Computed values

1. gas-phase reaction AlH2(CH2CHCH2) → AlH2 + CH2CHCH2: a collision-limit estimate on CCSD(T)//PBE0-D3(BJ) with Lindemann falloff (remark: not checked against measurements; the program warned about an electronic state) log10 of the upper limit to the rate constant in s⁻¹ at 300 °C in 100 Pa of N2 -7.8
2. gas-phase reaction O3 → O2 + O: a collision-limit estimate on CCSD(T)//PBE0-D3(BJ) with Lindemann falloff (remark: not checked against measurements; the program warned about an electronic state) log10 of the upper limit to the rate constant in s⁻¹ at 300 °C in 100 Pa of N2 -0.3